Computed values

Measurements on CdS (P63mc) find a cohesive energy of 2.84 eV per atom (heats of formation). Measurements on CdS (hexagonal, P63mc) find a density of 4819 kg/m³, or 4.819 g/cm³ (single crystal, 298 K). We ran r2SCAN+rVV10 on hexagonal cadmium sulfide (P6_3/mmc) and found that its calculated density is 5.98 g/cm³, its energy relative to competing phases is 66 meV atom⁻¹ and its atomization energy per atom is 2.92 eV/atom. When Zn15Ni13Al2O30(OH)2 (Cm) is calculated with r2SCAN+U, the calculated density is 6.39 g/cm³ and the energy relative to competing phases is 99 meV atom⁻¹.